DFT results

| compound | symmetry | functional | remark | enthalpy of mixing ΔH_mix from the I-42m end members FrTl2NbS4 and FrTl2NbSe4 [meV atom⁻¹] |
|---|---|---|---|---|
| NbTl2FrSe2S2 | Fmm2 | DFT-HSE06 | doubtful: it includes the strain energy of another functional's geometry | -12.93 |